According to r2SCAN+rVV10, a Mn adatom on bare AlN(101̄0) (remark: this method missed its lab check on barriers) has an E_a for hopping along the fast-diffusion direction of 0.349 eV and an activation energy for surface diffusion by hopping, second-lowest-barrier direction of 1.360 eV.
At the r2SCAN+rVV10 level, an isolated W adatom on Cl-terminated Si(100)-(2×1) (one Cl per dimer atom) (remark: this method missed its lab check on barriers; a lower route may have been missed; the adatom is metastable, as it's lower once it enters or rearranges the surface; it may sink or react before it hops; it lies within the top layers, so is no ordinary adatom) shows an E_a for hopping along the fast-diffusion direction of 1.474 eV.
According to DFT-PBEsol, a single Ru adatom on Cu(100) with Cr in a quarter of its top layer (remark: not checked against measurements; a lower route may have been missed; a lower site may have been missed; functionals disagree on its spin; the added element's arrangement is assumed) has an E_a for hopping along the fast-diffusion direction of 1.364 eV and an adatom–substrate atom exchange barrier of 0.826 eV.
According to RPBE, one Cu atom adsorbed on two Ru monolayers grown pseudomorphically on Rh(111) (remark: not checked against measurements; the added element's arrangement is assumed) has an E_a for hopping along the fast-diffusion direction of 0.092 eV.
At the r2SCAN+rVV10 level, a single Mo adatom on the Ta(110) surface whose outermost layer is one-quarter Sb (remark: not checked against measurements; the search for paths was incomplete; the adatom is metastable, as it's lower once it enters or rearranges the surface; it may sink or react before it hops; the adatom is partly embedded, or the surface buckles under it; the added element's arrangement is assumed) shows an E_a for hopping along the fast-diffusion direction of 1.228 eV and an adatom–substrate atom exchange barrier of 0.650 eV.
According to rev-vdW-DF2, a single Ag atom adsorbed on the pristine β-Mo₂N(001) surface (remark: the same calculation in r2SCAN+rVV10 missed its lab check on barriers) has an E_a for hopping along the fast-diffusion direction of 0.799 eV and an activation energy for surface diffusion by hopping, second-lowest-barrier direction of 0.889 eV.
At the DFT-PBEsol level, a single Cu adatom on the W(110) surface whose outermost layer is one-quarter Pt (remark: not checked against measurements; the added element's arrangement is assumed) shows an E_a for hopping along the fast-diffusion direction of 0.423 eV and an adatom–substrate atom exchange barrier of 0.674 eV.
According to HSE06//r2SCAN+rVV10, a Mo adatom on bare GaAs(110) (remark: the same calculation in r2SCAN+rVV10 missed its lab check on barriers; it may sink or react before it hops; it lies within the top layers, so is no ordinary adatom; functionals disagree on its spin) has an E_a for hopping along the fast-diffusion direction of 0.759 eV and an activation energy for surface diffusion by hopping, second-lowest-barrier direction of 1.469 eV.